{"compound": "[Ru(C3H2O4)3]³⁻ in aqueous solution", "system": "octahedral, doublet, ligand bound by 6 carboxyl O; ligand, in any protonation state: malonate", "method": "B3LYP-D4/C-PCM with no outer waters", "shortest bond length from Ru to the ligand's carboxyl O [Å]": 2.030, "longest bond length from Ru to the ligand's carboxyl O [Å]": 2.060}
{"compound": "adsorbate-free hexagonal La2O3(0001) surface", "system": "reaction La* + 3 Hacnac(g) → La vacancy holding 3 H + La(acnac)3(g) (acnac = 4-iminopent-2-en-2-olate) at a top La atom (originally bonded to 6 O), 1.20 nm² cell", "method": "RPBE//r²SCAN+rVV10", "remark": "r2SCAN+rVV10 missed its lab check on which materials etch", "overall reaction energy per atom removed [eV]": -0.82}
{"compound": "low-density a-InGaZnO4 model with ρ = 5.53 g·cm⁻³", "system": "O atom (neighbours Ga at 1.81 Å (which has 4 O), Zn at 2.11 Å (4 O), In at 2.24 Å (4 O), In at 2.49 Å (5 O); 2.14 Å from the defect) at an O vacancy (charge +2; the missing O was bonded to 2 In and 1 Ga; nearest metals In at 2.2 Å, Ga at 2.3 Å, In at 2.4 Å, In at 3.3 Å and Ga at 3.6 Å)", "method": "r²SCAN with half a core hole", "remark": "such values missed their lab check; a learned potential made the glass", "shift of the onset of the O K-edge absorption (relative to the same atom without the defect) [eV]": -0.46, "shift of the centroid of the O K-edge absorption (relative to the same atom without the defect) [eV]": -0.39}
{"compound": "Si2Ti", "space_group": "Cmcm", "system": "Mn diffusing by the vacancy mechanism, on Ti's site, paired with a vacancy of Ti, axes a < c < b, rich limits set by the pure elements or spontaneous vacancies, ignoring other compounds", "method": "r2SCAN", "remark": "this method missed its lab check; an upper bound; diffusion in real samples may be far faster", "activation energy of diffusion with equilibrium vacancies (Ti-rich) [eV]": 7.33, "activation energy of diffusion with equilibrium vacancies (Si-rich) [eV]": 5.92}